{"compound": "Al7RhNi6Ag2 intermetallic", "space_group": "No. 121", "method": "MACE-MPA-0 (machine-learned potential)", "remark": "doubtful: the cell and its end members may not have kept one structure", "mixing energy relative to Al4Ni3Ag and Rh4Ni3Ag in the P-4m2 structure [meV per atom]": -145.9}
{"compound": "ordered Y3Mg0.5Zn1.5Ga", "space_group": "No. 8", "method": "SevenNet-l3i5 (machine-learned potential)", "Hill shear modulus [GPa]": 20.97, "Hill-averaged Young's modulus [GPa]": 56.37, "highest zone-center phonon frequency of the computed cell [cm-1]": 204.9, "mixing energy relative to Y3Zn2Ga and Y3Mg2Ga in the P-3m1 structure [meV per atom]": -3.286, "ν (Hill average)": 0.344, "longitudinal wave speed c_L in a polycrystal [km/s]": 4.099}